Simulation summary

[r²SCAN] Ba2InTiO6 [Fm-3m]: Fermi-level density of states = 0.58 per eV per atom
[r2SCAN+rVV10 shifted to the HSE06 gap] C10H12ClNO2 [P-1]: zero-frequency electronic refractive index = 1.72, high-frequency dielectric constant ε_∞ = 2.97, real part of the complex refractive index at 589 nm = 1.76, zero-frequency electronic birefringence Δn(0) = 0.357, optical birefringence at 589 nm = 0.405, Abbe coefficient = 24
[r²SCAN] LiMn2S4 [P2/m]: magnetic moment per atom = 0.00 μB/atom
[r²SCAN] Ca3Rh4Ga2 [C2/m]: average volume per atom = 20.2 A^3/atom
[HSE06] GeSi2As3 [C2/m]: theoretical minimum direct energy gap = 1.54 eV, theoretical band gap in the presence of spin-orbit coupling = 1.24 eV
[HSE06] NaTl3Ce2Se6 [C2/m]: theoretical band gap = 1.16 eV
[r²SCAN] Y2MgPd9 [P4/mmm]: E_form = -0.73 eV atom⁻¹
[r2SCAN shifted to the HSE06 gap] CaMnZnH6 [P63/mmc]: zero-frequency electronic refractive index = 2.49, high-frequency dielectric constant ε_∞ = 6.20, real part of the complex refractive index at 589 nm = 3.09, zero-frequency electronic birefringence Δn(0) = 0.246, optical birefringence at 589 nm = 0.740, direct absorption onset at α = 1 μm⁻¹ = 1.82 eV